Simulation summary

With r2SCAN+D3(BJ), we obtain for Cu2BrI in P42cm, tetragonal (remark: without LO-TO splitting) a maximum zone-center phonon frequency (no LO-TO splitting) of 305 1/cm.
With r2SCAN+rVV10, we obtain for WMo2STe3Se2 in Cm, monoclinic ((001) biaxial strain, ε_∥ = +3%, ε_⊥ = 0) (remark: without LO-TO splitting) a maximum zone-center phonon frequency (no LO-TO splitting) of 362 1/cm.
In the lab, BeO (bromellite, P63mc) at ambient pressure shows a highest zone-centre phonon of 1097 cm⁻¹ (Raman). With r2SCAN, we obtain for zinc-blende beryllium oxide (external pressure of 2 GPa) (remark: without LO-TO splitting) a maximum zone-center phonon frequency (no LO-TO splitting) of 711 1/cm.
With r2SCAN, we obtain for dihafnium nitride in R-3m, rhombohedral a density of states within about 0.2 eV of the Fermi energy of 0.700 states/eV per atom, an average band velocity magnitude at E_F of 3.957 10⁵ m/s, a ħω_p (directional average) of 4.811 eV, an unscreened plasma frequency along c of 5.272 eV, a bulk resistivity × MFP, directional mean of 10.22 10⁻¹⁶ Ω m² and a ρλ perpendicular to the c-axis of 11.99 10⁻¹⁶ Ω m².
Calculations on LuAu4 in I4/mmm with PET-OMAD-S (machine-learned potential) yield an elastic modulus C44 of 37.11 GPa, a Poisson's ratio ν_H in the Hill approximation of 0.399, a speed of sound (longitudinal, polycrystalline) of 3.133 km/s, a v_t (polycrystal) of 1.287 km/s and an elastic-constant Debye temperature T_D of 161.4 K.
Calculations on CsTl2InCl6 in R3 with r2SCAN yield an average volume per atom of 35.3 Å³/atom.
Calculations on SbCrF6 in R-3, rhombohedral with r2SCAN+rVV10 yield a total magnetic moment per atom of 0.38 μB/atom.
Calculations on AuCuZn4 in C2/m, monoclinic with PET-OMat-S (machine-learned potential) yield a G_Hill of 23.02 GPa, a Young's modulus E in the Hill approximation of 64.07 GPa, a Poisson's ratio ν_H in the Hill approximation of 0.392, a speed of sound (longitudinal, polycrystalline) of 3.625 km/s, a v_t (polycrystal) of 1.530 km/s and an elastic-constant Debye temperature T_D of 210.3 K.
With HSE06, we obtain for CsMgAgS2 in Cmme, orthorhombic (ε_biax = +1.5% in the (010) plane) a frequency of the lowest Γ-point optical mode (negative values denote imaginary frequencies) of 22.99 1/cm.
With r2SCAN+rVV10, we obtain for CuAgZnSiSTe3 in P1, triclinic (ε_biax = +0.8% in the (001) plane) a calculated bandgap energy of 0.56 eV.
Calculations on CdHg3Zn2Se6 in P3m1, trigonal with PET-MAD-S 1.6 (machine-learned potential) yield a K_0 of 50 GPa.
With PET-OMAD-S (machine-learned potential), we obtain for CaV2O6 in C2/m an average volume per atom of 14.4 Å³/atom.
With LDA, we obtain for SrTlGaP2 in C2/m, monoclinic (remark: doubtful: it includes the strain energy of another functional's geometry) an energy relative to the composition-weighted average of SrGa2P2 and SrTl2P2 in their R-3m forms of -1.163 meV/atom.
Calculations on Ba3GeSn2O9 in P-3m1, trigonal (at the lattice parameters of Ba3PbSn2O9) with HSE06 yield a frequency of the lowest Γ-point optical mode (negative values denote imaginary frequencies) of 80.24 1/cm.
With r2SCAN, we obtain for RbCsI2S6 in Pm, monoclinic (remark: doubtful) a direction-averaged hole mass m_h (harmonic mean) of 1.115 mₑ.
With PBEsol, we obtain for Cd4SnSe5 in I4/mmm, tetragonal (at the lattice parameters of Cd4SnS5) (remark: without LO-TO splitting) a maximum zone-center phonon frequency (no LO-TO splitting) of 212 1/cm.